Simulation summary

At the r2SCAN+rVV10 level, a surface Rh atom (bonded to 9 Rh, and to C of the adsorbate; 0.1 Å above the adsorbate-free surface's top heavy atom; one of 4 alike) beside intact adsorbed dicobalt hexacarbonyl tert-butylacetylene on bare Rh(111) (coverage 1.01 per nm²) (remark: at best metastable, as a reacted form is lower) shows a d_min(Rh–Rh) of 2.64 Å, a max. Rh-Rh bond distance of 2.79 Å and a rhodium–carbon bond distance to the adsorbate of 2.03 Å.